When a surface Ga atom (bonded to 4 O, and to F of the adsorbate; 1.5 Å below the adsorbate-free surface's top heavy atom) beside reacted F2 (split into F (on Ga and Zn) and F (on Ga)) on amorphous InGaZnO₄ with 6.9 OH groups/nm² (at a coverage of 0.86/nm²) is calculated with HSE06 ΔSCF on r2SCAN+rVV10 geometries (remark: its lab check passed, but had no case like this; one small patch, and a learned potential made the glass; the surface is metastable, as it has a lower form; its calibration, in a metal, may not carry over; other products may be lower), the core-level Ga 2p3/2 binding energy (from the vacuum level of the adsorbate-free surface, calibrated to one measured line) is 1122.78 eV.
When a Zr atom (in C7H13N2Zr; bonded to 2 N and 5 C, and to O of the surface) of the adsorbed product of the step O-Zr(C5H5)(NMe2)2* + NH3 → O-Zr(C5H5)(NH2)(NMe2)* + HNMe2 (earlier: ZrCp(NMe2)3 binds at O-H and loses NMe2 as HNMe2) on OH-terminated α-cristobalite SiO₂(101) bearing 4.9 single Si–OH groups per square nanometer (at a coverage of 0.61/nm²) is calculated with HSE06 ΔSCF on r2SCAN+rVV10 geometries (remark: its lab check passed, but had no case like this; its calibration, in a metal, may not carry over; the product may have lower forms; less sure for a transition metal in a compound), the core-level Zr 3d5/2 binding energy (from the vacuum level of the adsorbate-free surface, calibrated to one measured line) is 186.44 eV.